r2SCAN-D4//ωB97X-D3(BJ) predicts that the gas-phase dissociation Mo(iPr)F5 → Mo(iPr)F4 + F (remark: not checked against measurements) has a 0 K bond dissociation energy of 3.78 eV.
ωB97M-V//ωB97X-D3(BJ) gives cleavage of the Si(NH2)2–NH2 bond in gas-phase Si(NH2)3 (remark: not checked against measurements) a 0 K bond dissociation energy of 2.27 eV.
r2SCAN-D4//ωB97X-D3(BJ) gives the gas-phase dissociation SnMeCl3 → SnMeCl2 + Cl (remark: not checked against measurements) a 0 K bond dissociation energy of 3.70 eV.
r2SCAN-D4//ωB97X-D3(BJ) predicts that gas-phase HfHCl3 fragmenting into HfCl3 and atomic hydrogen (remark: not checked against measurements) has a 0 K bond dissociation energy of 3.16 eV.
r2SCAN-D4//ωB97X-D3(BJ) predicts that gas-phase BCl(OH)2 fragmenting into B(OH)2 and atomic chlorine (remark: not checked against measurements) has a 0 K bond dissociation energy of 5.10 eV.
CCSD(T)//ωB97X-D3(BJ) gives the gas-phase dissociation RuCp → Ru + Cp (remark: not checked against measurements; some of this molecule's thresholds have a large triples correction; an atom's spin-orbit lowering may be too small) a 0 K bond dissociation energy of 3.41 eV.
PBE0-D3(BJ)//ωB97X-D3(BJ) gives cleavage of the Co(NO)(PF3)–CO bond in gas-phase Co(CO)(NO)(PF3) (remark: not checked against measurements) a 0 K bond dissociation energy of 1.59 eV.
r2SCAN-D4//ωB97X-D3(BJ) predicts that cleavage of the GeH3–CF3 bond in gas-phase GeH3(CF3) (remark: not checked against measurements) has a 0 K bond dissociation energy of 3.02 eV.
ωB97M-V//ωB97X-D3(BJ) predicts that the gas-phase dissociation Ta(NtBu)Cl3 → TaCl3 + NtBu (remark: not checked against measurements; a ground state's spin is unsure; spin-contaminated) has a 0 K bond dissociation energy of 6.05 eV.
PBE0-D3(BJ)//ωB97X-D3(BJ) gives gas-phase NSi2H6 fragmenting into SiH3NSiH2 and atomic hydrogen (parent molecule: disilylaminyl radical) (remark: not checked against measurements) a 0 K bond dissociation energy of 1.78 eV.
PBE0-D3(BJ)//ωB97X-D3(BJ) predicts that cleavage of the HfCl4–PH3 bond in gas-phase HfCl4(PH3) (remark: not checked against measurements) has a 0 K bond dissociation energy of 0.45 eV.
ωB97M-V//ωB97X-D3(BJ) gives gas-phase AlBrI fragmenting into AlBr and atomic iodine (remark: not checked against measurements) a 0 K bond dissociation energy of 1.37 eV.